[DFT-r2SCAN] Si2BP (No. 122): G-modulus = 106 GPa, modulus of elasticity in tension = 247 GPa
[r2SCAN, Reuss's bound at 300 K] Heusler GaMnCo2: bulk modulus (Reuss bound) at 300 K calculated with r²SCAN = 160.2 GPa
[HSE06, on the structure from r2SCAN] wurtz-stannite CdLi2GeO4: optical dielectric constant ε∞ calculated with HSE06 = 3.13
[r2SCAN+rVV10, from the optical spectrum] La4GeTe3 (No. 65): Drude plasma frequency = 3.18 eV
[DFT-HSE06] ZnMg3O4 (No. 221): calculated band-gap energy = 4.26 eV
[DFT-r2SCAN] DyK3Sb2O6 (No. 164): crystal density = 4.58 g/cm^3, E_compound − E_competing phases = -50 meV per atom
[r2SCAN, on the structure from HSEsol, of the electrons alone, at long wavelengths] GaLiGe2Te6 (No. 9): r2SCAN refractive index = 2.998, r²SCAN-calculated refractive index anisotropy Δn = 0.163
[DFT-r2SCAN] InAuAg2 (No. 139): width of the photon-energy interval showing hyperbolic behaviour = 0.00 eV, chroma C* = 2, L* = 93, a* value = -2, b* = 0.0, lowest of the three principal plasma energies = 7.39 eV
[AMSET without the carriers' screening of phonons (r2SCAN's bands fitted to HSE06's, with spin-orbit coupling)] ZrS2 (No. 164): AMSET-calculated mobility at 600 K for a hole concentration of 10¹⁹ cm⁻³ = 10 cm2/V·s
[r2SCAN+DMFT at 600 K with no U on the anions and a fixed double counting, paramagnetic, from the conductivity under 0.5 eV] Ni2MnAs (No. 225), double counting: fixed, bands: r2scan, kelvin: 600, wavelength: 5000: plasma energy ħω_p from σ1(ω) below 0.5 eV in dynamical mean-field theory = 3.98 eV
[ensemble Monte Carlo (on r2SCAN's valleys corrected by HSE06)] Cs2Mg2Te3 (C2/m): electron drift velocity reduction from E_peak to 2E_peak = 15 %, peak electron drift velocity = 0.85 10⁷ cm/s, field required for 90% of maximum electron velocity = 82 kV/cm, Monte Carlo electron mobility along the field = 110 cm2/V·s, mean electron energy ⟨E⟩ (F = 100 kV/cm) = 0.216 eV, mean electron velocity over the first 50 nm of travel (E = 100 kV/cm) = 0.95 10⁷ cm/s
[DFT-r2SCAN] C15 ZrFe2 (Fd-3m), (100) surface: WF = 3.69 eV
[DFT-r2SCAN] MnMo5 (213) (No. 123): surface formation energy = 2.93 J m-2
[r2SCAN+rVV10] Ga2PbO4 (No. 40): r2SCAN-BTE κl ∥ a at 300 K = 1.35 W/m·K, BTE-calculated b-direction phonon thermal conductivity κph at 300 K in r2SCAN = 1.49 W/m·K, phonon thermal conductivity along the c axis at 300 K from r2SCAN Boltzmann transport calculations = 1.49 W/m·K, phonon mean free path at 50% cumulative lattice thermal conductivity at 300 K (BTE, r2SCAN) = 9.3 nm, average lattice thermal conductivity κL at 300 K without isotope scattering (Boltzmann transport equation, r2SCAN) = 1.45 W/m·K, four-phonon contribution to the total scattering rate of heat-carrying phonons at 300 K (BTE, r2SCAN) = 25.8 %
[DFT-r2SCAN] L12 Pd3Y (No. 221): G-modulus = 58 GPa, modulus of elasticity in tension = 154 GPa
[r2SCAN+rVV10] InSiSe3 (R-3): average volume per atom = 25.0 Å^3/atom
[DFT-r2SCAN] Fe3Si (No. 223): crystal density = 6.99 g/cm^3, E_compound − E_competing phases = -28 meV per atom, cohesive energy = 4.88 eV/atom, total DOS at the Fermi energy = 0.39 per eV per atom; vs expt.: Fe3Si (Fm-3m): density 7.191 g/cm³ (single crystal, 293 K)
[r2SCAN's bands fitted to HSE06's (with spin-orbit coupling)] ZnLuKTe3 (No. 63): band gap used in the calculation (HSE06 with spin-orbit coupling) = 1.80 eV
[Boltzmann equation in r2SCAN] ZnLa2BaO5 (No. 140): relative coherence contribution to the lattice thermal conductivity at 300 K (BTE, r2SCAN) = 18.93 %, ratio of κL in the most conductive direction to that in the least conductive at 300 K (Boltzmann transport, r²SCAN) = 1.16, smallest principal value of the lattice thermal conductivity tensor at 300 K from the Boltzmann transport equation with r²SCAN = 2.38 W/m·K, r2SCAN average phonon linewidth-to-frequency ratio at 300 K = 3.6 %, mean κ_lat at T = 300 K obtained by solving the phonon Boltzmann equation with r2SCAN force constants = 2.51 W/m·K
[DFT-r2SCAN] Ga7Co3 (100) (No. 229): surface formation energy = 1.10 J m-2
[DFT-r2SCAN] NbScGd2O7 (No. 74): formation energy per atom = -3.56 eV/atom
[DFT-PBEsol] D019 AlTi3, wavelength: 633, thickness: 10: volume-normalized absorption cross-section of a small spherical particle in water, averaged over λ = 400–700 nm = 11.8 μm² per μm³, volume-normalized absorption cross-section of a small spherical particle in water, averaged over λ = 700–1350 nm = 4.6 μm² per μm³, ⟨ε2^inter⟩ (λ = 800–2500 nm) = 50.0
[r2SCAN+DMFT at 600 K] CrTi4N5 (I4/m), double counting: following, bands: r2scan, kelvin: 600: relative change in resistivity for a tenfold reduction in the assumed scattering rate = 66 %
[r2SCAN+rVV10] CdSbSe2Cl (Pnma), (100) surface: surface formation energy = 0.35 J m-2